Simulation summary

Compound; System; Theory; Remark; (+2/+1) charge transition level above the VBM of orthorhombic Hf0.5Zr0.5O2 [eV]; (+1/0) charge transition level above the VBM of orthorhombic Hf0.5Zr0.5O2 [eV]
O vacancy near the o-Hf0.5Zr0.5O2(100)/a-SiO2 interface; 0.4 Å into orthorhombic Hf0.5Zr0.5O2 from interface 2, site bonded to 1 Hf + 1 Zr; HISS; "one site in one model; a metastable level in HSE06; the same calculation in HSE06 missed its lab check"; 5.28; 5.21